First-principles data

Crystal  Space group  Case  Functional  Remark  Result
the reaction Rh(hfac)(CO)2* → Rh(CO)2* + hfac* on Rh(211) precovered with 5.6 NH per nm²  -  1.78 nm² cell, hfac: hexafluoroacetylacetonate  optB88-vdW//rev-vdW-DF2  the same calculation in rev-vdW-DF2 missed its lab check on clean surfaces' barriers; a lower path may have been missed; DFT didn't follow the whole path  activation barrier from the adsorbed reactant 0.67 eV; energy of the transition state relative to the gas-phase reactant -1.97 eV
α-cristobalite SiO2(101) with 4.9 OCH3 per nm²  -  surface O atom (bonded to 2 Si, and to Hf of the adsorbate; 2.2 Å below the adsorbate-free surface's top heavy atom) beside intact adsorbed HfCl4, coverage 0.61 per nm²  r2SCAN+rVV10  -  shortest bond length O-Si 1.64 Å; longest bond length O-Si 1.66 Å; bond length O-Hf (to the adsorbate) 2.51 Å
reaction Mo((CH3)3CN)2(CH3NCH2)(N(CH3)2)* → Mo((CH3)3CN)2(N(CH3)2)* + CH3NCH2* on Mo/Si-terminated tetragonal MoSi2(110)  -  -  RPBE//rev-vdW-DF2  the barrier may be too low, as DFT didn't follow the whole path  activation barrier from the adsorbed reactant 0.12 eV
bare GaAs(110) surface  -  F atom (bonded to As of the surface) of reacted XeF2 (split into Xe (with no bond to the surface), F (on Ga) and F (on As)), surface coverage 0.74 nm⁻²  PBEsol ΔSCF on r2SCAN+rVV10 geometries  its lab check passed, but had no case like this; other products may be lower  core-level F 1s binding energy (from the vacuum level of the adsorbate-free surface, calibrated to one measured line) 689.30 eV
zinc blende ZnS  F4̄3m  Zr substituting for Zn  DFT-HSE06  less sure for a partly filled d or f shell; the host's gap may be too narrow  transition level above valence band (+2/+1) 1.70 eV; transition level below conduction band (+2/+1) 1.67 eV; transition level above valence band (+1/0) 2.71 eV; transition level below conduction band (+1/0) 0.67 eV
diamond (C)  -  H–Mg complex (Hᵢ–Mg(C)), charge +1, spin 1, about C3v symmetry, nucleus: C with 4 C at 1.50 to 1.60 Å and 1 Mg at 1.99 Å, 1.53 Å from the atom with the most spin, mean of 3 alike  DD-PBE0 on HSE06 geometries  -  isotropic ¹³C hyperfine coupling a -5.88 MHz; axial ¹³C hyperfine coupling b (A∥ = a + 2b) 1.10 MHz; net spin on the atom (in its Voronoi cell) 0.005 electrons
O interstitial near the amorphous ZrO₂/amorphous Al₂O₃ interface  -  4.3 Å deep in a-ZrO₂ from interface 1, 1 O + 2 Zr bonded in charge state +2, 3 Zr bonded in charge state -2  DFT-HSE06  one site in one model; its depth differs with its charge  net spin moment (charge state +1) 1 μB; length of the O atom's shortest bond, to O (charge state +1) 1.282 Å; intrinsic atomic orbital (IAO) charge of the O atom (charge state +1) -0.19 e; largest Hirshfeld spin of one atom, on O (charge state +1) 0.47 μB
Ge(100)-(2×1), with one H on each dimer atom  -  etch step (*Ge)2GeBr2 + Br2(g) → (*Ge)GeBr3 + *GeBr (Br2 breaking the Ge-Ge back bond; once the site has reacted with 1 HBr), 1.28 nm² cell  HSE06-D3(BJ)//r2SCAN+rVV10  its k-points omit Γ, so the gap may be too wide  calculated gap of the thin slab with its surface states (before the step) 1.85 eV; highest occupied level of the slab (before the step, relative to vacuum) -5.41 eV; lowest unoccupied level of the slab (before the step, relative to vacuum) -3.57 eV; calculated gap of the thin slab with its surface states (after the step, with any gaseous product gone) 1.49 eV; highest occupied level of the slab (after the step, with any gaseous product gone, relative to vacuum) -5.89 eV; lowest unoccupied level of the slab (after the step, with any gaseous product gone, relative to vacuum) -4.40 eV
hexagonal La₂O₃(0001), originally bare, after O-to-Br substitution of 3.3 O per nm² at 2 Br per replaced O  -  cell area 1.20 nm²  r2SCAN+rVV10  a rebuilt layer, which a real surface needn't reach  highest occupied level of the slab's upper half (relative to vacuum) -7.61 eV; lowest unoccupied level of the slab's upper half (relative to vacuum) -3.86 eV
ZrB₂  P6/mmm  Feᵢ migration  PBEsol on r2SCAN geometries  -  magnetic moment of Fe (in the lowest state) 0 μB
W  Im3̄m  random substitution of tungsten by vanadium, defect-to-lattice-site ratio 25.0:100  DFT-PBEsol  -  typical distance from V to the nearest V 2.65 Å; typical distance from V to the nearest W 2.65 Å; typical distance from W to the nearest W 2.67 Å
wurtzite AlN  P6₃mc  Zn–Be complex (Zn(Al)–Be(Al)), charge +1, spin 3/2, about Cs symmetry, nucleus: Be with 3 N at 1.69 to 1.77 Å, part of the defect, 2.56 Å from the atom with the most spin  DFT-HSE06  a lower, rearranged state exists; a state with opposed spins is lower; the ground state is unsure  isotropic ⁹Be hyperfine coupling a 1.46 MHz; axial ⁹Be hyperfine coupling b (A∥ = a + 2b) 0.36 MHz; quadrupole coupling eQVzz/h of ⁹Be 2.02 MHz; field-gradient asymmetry η 0.33; net spin on the atom (in its Voronoi cell) 0.015 electrons; net s spin on the atom (in its PAW sphere) -0.003 electrons